Within DFT-PBEsol, Sc₂NiPd [P4/mmm, #123] (superlattice period 3 + 3) is found to have an electronic DOS in a window of about ±0.4 eV centered on the Fermi energy of 0.729 states/eV per atom.

Pt₂NiGa [I4/mmm, #139] was studied in optB88-vdW, where its calculated band gap equals 0.00 eV.

Within DFT-PBEsol, ordered EuZnSi₀.₅Ge₀.₅ [P6̄m2, #187] (superlattice period 1 + 1) is found to have a calculated band gap of 0.00 eV.

HfLi2AgAuHg [Pc] (2 + 2 superlattice) was studied in DFT (r2SCAN), where its ρ_calc equals 10.77 g cm⁻³, its mean distance to the closest neighbouring atom equals 2.723 angstrom, its a-axis lattice constant equals 7.130 angstrom, its length of lattice vector b equals 6.476 angstrom, its unit-cell edge length c equals 9.831 angstrom and its conventional unit-cell parameter β equals 108.5 deg.

hcp Cu [P6₃/mmc, #194] was studied in DFT-PBEsol, where its ρ_calc equals 9.291 g cm⁻³, its mean distance to the closest neighbouring atom equals 2.514 angstrom, its a-axis lattice constant equals 2.514 angstrom, its unit-cell edge length c equals 4.151 angstrom and its average distance from Cu to its 12 nearest neighbors equals 2.523 angstrom. When Cu (fcc, Fm-3m) is measured, the density is 8.9 g/cm³ (298 K).

HfMn₂P₂ [I4/mmm, #139] was studied in DFT (r2SCAN), where its formation energy per atom equals -0.69 eV per atom.

ordered InSb₀.₅As₀.₅ [Cm, #8] was studied in LAK, where its formation energy per atom equals -0.36 eV per atom.

Ag2CuNi [Cmmm] (1 + 1 superlattice) was studied in EV93, where its calculated band gap equals 0.00 eV.

Lu2NAs [R-3m] was studied in DFT (r2SCAN), where its calculated band gap equals 0.00 eV.

Within DFT-PBEsol, Mn₄Fe₂Pb₃Ge₃ [Pmma, #51] (superlattice period 2 + 2) is found to have a ρ_calc of 9.715 g cm⁻³, a mean distance to the closest neighbouring atom of 2.520 angstrom, an a-axis lattice constant of 8.889 angstrom, a length of lattice vector b of 4.282 angstrom, a unit-cell edge length c of 10.52 angstrom and an average distance from Ge to its 6 nearest neighbors of 2.558 angstrom.

Within optB86b-vdW, MoWN4 [P-6m2] (1 + 1 superlattice) is found to have a V/N of 9.5 Å³/atom.

Within Stillinger-Weber (force field), CdHgTe2 [P3m1] (3 + 3 superlattice) is found to have a K_0 of 42 GPa.

TlRbLi₂TeSe [P4mm, #99] (superlattice period 1 + 1) was studied in MACE-MPA-0 (machine-learned potential), where its K_0 equals 14 GPa.

ordered ZnS₀.₂₅Se₀.₂₅Te₀.₅ [I4̄, #82] was studied in DFT (r2SCAN), where its formation energy per atom equals -0.71 eV per atom.

L12 PtCo₃ was studied in MACE-MPA-0 (machine-learned potential), where its formation energy per atom equals -0.06 eV per atom.

BaSrCuO₃ [Pmmm, #47] (superlattice period 1 + 1) was studied in hybrid DFT (HSE06), where its V/N equals 15.8 Å³/atom.